DFT results

With r2SCAN meta-GGA, we obtain for the (110) surface of tetragonal TaRu2Al (P4/mmm, no. 123) (4.4 Å thick layer) an average DOS within approximately ±0.2 eV of the Fermi level of 0.859 states/eV per atom. Calculations on monoclinic CoGe (C2/m) with DFT (PBE) (remark: doubtful: it includes the strain energy of another functional's geometry) yield an enthalpy of formation of -0.21 eV per atom. Calculations on neutral antimony on the cadmium site in tetragonal KCdSb (P4/nmm, no. 129) (24-atom supercell, referenced to the pure elements) with r2SCAN meta-GGA yield a defect formation energy of 1.67 eV. With DFT (PBEsol), we obtain for luzonite-type Al0.25Ga0.75As a mass density of 4.889 g/cm^3, a mean nearest-neighbour distance of 2.454 Å, a lattice constant a of 5.667 Å and an average distance from As to its 4 nearest neighbors of 2.454 Å.